[WC] Au3Cu2In (Cmmm), (0 1 0) face, d_slab = 12.9 Å: workfunction = 4.59 eV
[PBEsol+SOC] Pu2Pd2In (P4/mbm), (1 0 0) face, d_slab = 3.7 Å (remark: not the ground state): surface energy = 1.40 J/m²
[AM05] YRh2Sn (I4/mmm), substitutional Al on the Sn site, substituted fraction x = 1/8: electronic density of states near the Fermi level (within about 0.4 eV) = 0.460 states/eV per atom
[r2SCAN+D3(BJ)] NbPtS3Se (Pm), neutral S vacancy (site 1 of 3), 24 atoms per supercell: electronic density of states near the Fermi level (within about 0.4 eV) = 0.295 states/eV per atom
[HSE06] ScNbRuRh (F-43m), neutral Sc-on-Rh antisite, 32-atom host supercell, chemical potentials taken from the elemental phases (remark: doubtful: it includes the strain energy of another functional's geometry): formation enthalpy = 2.04 eV
[r2SCAN+D3(BJ)] AgGaP2S6 (C2): volume = 20.3 Å³ per atom
[rev-vdW-DF2] Mo3Al8 (C2/m), substitutional W on the Mo site (11-fold site), substituted fraction x = 1/9 (remark: doubtful: it includes the strain energy of another functional's geometry): substitution energy = 0.57 eV
[HSE06] Ba2ZrFeO6 (I4/mmm), neutral N interstitial, 30-atom cell, from the pure elements (remark: doubtful: it includes the strain energy of another functional's geometry): formation enthalpy = 2.05 eV
[r2SCAN] Bi2O2Se (I4/mmm), substitutional Re on the Bi site, substituted fraction x = 1/18: total magnetization of the cell = 2 μB
[vdW-DF2] hexagonal Laves phase ZrV2, (10-10) face, d_slab = 4.5 Å: workfunction = 3.02 eV
[r2SCAN] Si2CGe (Cm), (0 1 0) face, d_slab = 8.3 Å: mean NN distance = 1.899 Å, z_max − z_min of the slab's atomic positions = 7.110 Å, minimum atomic pair distance r_min = 1.776 Å
[HSE06] Ti3Ir2CuGaAl2 (Amm2), (0 1 0) face, d_slab = 6.2 Å: electronic density of states near the Fermi level (within about 0.2 eV) = 0.541 states/eV per atom
[r2SCAN] Sc2CrH6 (Fm-3m), substitutional vanadium on the Cr site, substituted fraction x = 1/4 (remark: doubtful: the run may have ended in a false, metastable or unconverged electronic or spin state): calculated widest gap in the density of states around E_F = 0.323 eV, calculated energy gap between occupied and unoccupied states = 0.000 eV
[HSE06] ordered FeTe1.5Se0.5 (Pm), neutral Se-on-Te antisite (site 2 of 3), 24 atoms per supercell: average outward displacement of the defect's nearest neighbors = -0.061 Å, maximum host-atom displacement Δr_max = 0.096 Å
[r2SCAN+D3(BJ)] VSiTe (P4/nmm), Se substituting for Te, 1 in 8: lattice parameter a = 3.415 Å, c lattice constant = 9.524 Å, average nearest-neighbor distance at the 4-coordinate dopant site = 2.600 Å, change in cell volume per atom = -1.354 %
[r2SCAN] K2AuBr4 (P4/mmm), neutral Br-on-Au antisite, 28 atoms per supercell: electronic density of states near the Fermi level (within about 0.4 eV) = 0.321 states/eV per atom